Calculated properties

We ran optB86b-vdW on r²SCAN geometries on Cd migration by the vacancy mechanism in MoC (P-6m2) (on Mo's site, paired with a vacancy of Mo, rich limits set by the pure elements or spontaneous vacancies, ignoring other compounds) (remark: the same calculation in r2SCAN missed its lab check; diffusion in real samples may be far faster) and found that its diffusion activation energy at the equilibrium vacancy concentration under Mo-rich conditions is 8.86 eV and its diffusion activation energy at the equilibrium vacancy concentration under C-rich conditions is 8.41 eV.

When the recoil ejection of O from the surface of reconstructed, unterminated monoclinic HfO2 (001) (O atom 2.13 Å below the topmost atom, with 4 O-Hf bonds to the surface, recoil along the outward surface normal, 1.06 nm² cell, 0 K) is calculated with r²SCAN (remark: not checked against measurements), the unrelaxed removal energy of neutral O (all atoms fixed) is 9.70 eV.